Simulation summary

formula & symmetry & case & method & remark & surface energy per unit area [J/m2] \\
\hline
Ba$_2$TiO$_4$ (110) & No. 14 & - & r2SCAN meta-GGA & - & 0.7 \\
CdBeSe$_2$ (110) & No. 33 & - & r2SCAN meta-GGA & - & 0.4 \\
ScSbS$_3$ (11$\bar{2}$0) & No. 160 & - & r²SCAN+D4 & - & 0.7 \\
inverse trirutile V$_2$WO$_6$ (110) & - & - & r2SCAN meta-GGA & - & 0.9 \\
CuInI$_4$ (101) & No. 82 & - & r²SCAN+rVV10 & may be polar & 0.2 \\
trirutile NiTa$_2$O$_6$ (100) & - & - & r²SCAN+U & - & 1.3 \\
Mg$_4$NiRh (10$\bar{1}$1) & No. 180 & nonmagnetic calculation & r²SCAN+rVV10 & - & 1.3 \\
Ta$_3$Al (010) & No. 63 & - & r2SCAN meta-GGA & - & 2.4 \\
LuRhSn & P-62m & (20-21) surface & r2SCAN meta-GGA & - & 1.4 \\
AgZr$_{15}$O$_{32}$ ($\bar{1}$13) & No. 1 & - & r2SCAN meta-GGA & - & 1.2 \\
wurtz-stannite AgCd$_2$GaS$_4$ (120) & - & - & r2SCAN meta-GGA & - & 0.4 \\
V$_5$Ge$_3$B (0001) & No. 193 & - & r2SCAN meta-GGA & - & 2.1 \\
Al$_8$SbAs$_7$ (100) & No. 216 & - & r2SCAN meta-GGA & - & 1.1 \\
BiSc$_3$S$_6$ (102) & No. 11 & - & r²SCAN+rVV10 & - & 0.6 \\
TlAuO$_2$ (01$\bar{1}$2) & No. 166 & - & r2SCAN meta-GGA & - & 0.5 \\
ZnGaAlSe$_4$ (102) & No. 82 & - & r2SCAN meta-GGA & - & 0.6 \\